First-principles data

[HSE06 ΔSCF on r2SCAN+rVV10 geometries] hydroxylated wurtzite ZnO(10-10) with 3.0 on-top OH, 3.0 μ-OH and 3.0 H2O per square nanometre, surface O atom (bonded to H and Zn, and to Zn of the adsorbate; accepting an H bond from O; 0.1 Å above the adsorbate-free surface's top heavy atom) beside the adsorbed product of the step O-H* + ZnEt2 → O-ZnEt* + C2H6, coverage 0.75 × 10¹⁴ cm⁻² (remark: its lab check passed, but had no case like this; the product may have lower forms): O 1s binding energy (referenced to the vacuum level of the adsorbate-free surface, calibrated to one measured line) = 536.93 eV, E_B(O 1s) − E_B(substrate O 1s) = 1.98 eV
[optB88-vdW//rev-vdW-DF2] H2 adsorbed at 5.7 Cl nm⁻² precoverage on the Ni-terminated δ-Ni2Si(100) surface (axes b<a<c), A = 1.05 nm² (remark: the same calculation in rev-vdW-DF2 missed its lab check on clean surfaces): surface binding energy of the adsorbate, E_b (negative if bound) = -0.49 eV, coverage-induced change in adsorption energy from the clean surface (positive if weaker) = 0.03 eV
[rev-vdW-DF2//r2SCAN+rVV10] iPrOH adsorbed on bare GaAs(110), associative (non-dissociative) adsorption at 0.74 nm⁻² (remark: the same calculation in r2SCAN+rVV10 missed its lab check): adsorption energy, negative when adsorption is favourable = -0.94 eV
[r²SCAN] cobalt disilicide (No. 225), (111) cleavage with Re replacing Co atoms at the fracture plane, fluorite-type structure, 2.05 Re per nm² (1 per 4 primitive surface cells), charge-neutral cell, cleaved between atomic planes 1.53 Å apart, Si-terminated on both sides, Re on the relaxed surface after cleavage: Re Bader charge = -0.96 e, minimum Re-Si distance = 2.441 Å, height of rhenium relative to the outermost substrate atom = -0.59 Å
[PBEsol on HSE06 geometries] wurtzite gallium nitride, Fe_{Ga}-Be_{i} associate, charge +1, spin 2, about Cs symmetry, nucleus: Fe with 4 N at 1.93 to 2.19 Å and 1 Be at 2.24 Å, part of the defect and with the most spin (remark: transition-metal guests' couplings missed their lab check; the orbital term is left out, and may be large): isotropic component of the ⁵⁷Fe A tensor = -2.87 MHz, anisotropic ⁵⁷Fe hyperfine coupling constant b (A∥ = a + 2b) = 4.63 MHz
[PBEsol with a finer k-mesh on r2SCAN+rVV10 geometries] shorted Pt(111)/w-Al0.67Sc0.33N(0001)/Au(111) stack, listed bottom/film/top, 8 cation planes thick, ordered alloy with zigzag chains of the rarer cation, fcc Pt and fcc Au strained to fit the film, abrupt single-domain model, at the top electrode (remark: the same calculation in r2SCAN+rVV10 missed its lab check; includes any change in the interface's bonding): ferroelectric modulation of the electron barrier height (polarisation away from minus towards the electrode) = 0.77 eV
[HSE06] H interstitial in an amorphous In-Ti mixed oxide (In:Ti = 5:1 by moles of metal) (remark: a learned potential made the glass; probably too shallow; leaves out levels buried in the valence band): σ(occupied KS H level) over sites, q = -1 = 0.17 eV
[optB88-vdW//rev-vdW-DF2] the reaction HfH(cyclo[CCHCHCHCH])(Cp)* → HfH(Cp)* + cyclo[CCHCHCHCH]* on Hf/N-terminated HfN(100) (remark: this method puts whole depositions too far uphill): reaction energy with each species adsorbed separately = 0.98 eV
[B3LYP-D4/C-PCM] third transition state in the aqueous cleavage of the Hf-N bond of Hf(NH2)3-NHHf(NH2)3 (a cluster model of a nitrogen-rich nitride of Hf) by F⁻, 3 further explicit waters, etchant at 1 mol/L, a path on which the metal first binds the new group; at this point: Hf-N breaks: Hf–N_LG distance (LG: leaving group) = 3.455 Å, imaginary-mode frequency ν_i (magnitude) = 56 cm^-1
[ωB97M-V/C-PCM//B3LYP-D4] aqueous cleavage of the Si-As bond of SiH2(OH)-AsH2 (a cluster model of arsenic-doped silicon) by acid hydrolysis with H3O⁺, associative pathway, 3 additional explicit waters, etchant concentration 1 mol/L (remark: this method missed its lab check; no saddle was found, so a constrained structure stands in for it; in ωB97M-V/SMD it lies below a neighboring minimum, so is no barrier from that side; probably too high, as the hydronium must stay beside the bond): Gibbs free energy of TS2 (Si–O bond formation) relative to the separated reactants at 25 °C = 79.1 kJ/mol
[HSE06 on r2SCAN+rVV10 geometries] a free-standing (101) film of 8 cation layers cut from polar orthorhombic (Pca21) HfO2, polar axis c, with 1 × (O added as a peroxide) on each face per 36 Å² cell (remark: not checked against measurements; it may have no barrier to the lower form; only metastable): vacuum level of the positively polarized surface relative to the negatively polarized surface = -3.12 eV
[DD-PBE0] hydrogen interstitial defect in amorphous Ga-Sn-Zn oxide of metal composition Ga:Sn:Zn = 1:2:4, sample size 12 (sites that can act as electron traps), Fermi level at E_C (remark: a learned potential made the glass; not checked against measurements): fraction of sites where charge state -1 has the lowest formation energy = 50 %, fraction of sites where charge state +1 has the lowest formation energy = 50 %